Crystal	Functional	Remark	Bond strength as the dissociation enthalpy at T = 298 K [kJ/mol]	Reaction Gibbs free energy at 298 K and 1 bar [kJ/mol]	Reaction Gibbs free energy at 500 K and 1 bar [kJ/mol]	Reaction Gibbs free energy at 700 K and 1 bar [kJ/mol]
gas-phase reaction InBr3(OMe2) → InBr3 + Me2O	ωB97M-V//PBE0-D3(BJ)	this method missed its lab check	92.4	48	16	-15